Calculated properties

At the r2SCAN on r2SCAN+rVV10 geometries level, a surface Ni atom (bonded to 4 Si, and to Mg of the adsorbate; level with the adsorbate-free surface's top heavy atom) beside adsorbed MgCp2 (with a ligand detached from its metal) on clean NiSi(010) surface (indexed in Pnma with b as the shortest axis) (adsorbate coverage of 0.89 per nm²) (remark: the thin slab distorts; the surface is metastable, as it has a lower form; partly dissociated, with a bond stretched by over 18%; at best metastable, as a reacted form is lower) shows a Q<sub>Bader</sub> of Ni (ground state) of -0.66 e and a final-state Bader charge of Ni, including the core-hole charge of -0.22 e.